First-principles data

Calculations on Fe on Ga's site in zinc-blende GaP [F-43m] (in the growth that favours it most, with chemical potentials relative to the elements of -0.09 eV for Fe and -0.25 eV for Ga) with r2SCAN with HSE06 band edges (remark: the defect may not keep this charge in a larger cell; not checked against measurements) yield an E_form at the VBM (q = +1) of 1.50 eV.

With r2SCAN with HSE06 band edges, we obtain for N on Se's site in zinc-blende ZnSe [F-43m] (in the growth that favours it most, with chemical potentials relative to the elements of -1.03 eV for N and -1.7 eV for Se) (remark: not checked against measurements) an E_form at the VBM (q = +1) of 3.63 eV, an E_form at the VBM (q = -1) of 2.99 eV and a formation energy (EF = Eg/2) of 1.78 eV.